Kr (space group P63/mmc)
functional: r2SCAN+D3(BJ)
ΔE vs. FCC: -0.01 meV atom⁻¹